Calculated properties

| compound | symmetry | case | method | volume per atom [Å3/atom] |
|---|---|---|---|---|
| ScCrTcRu | F-43m | no spin | DFT (r2SCAN) | 14 |
| HoPdSi | No. 62 | - | DFT (PBE) | 19 |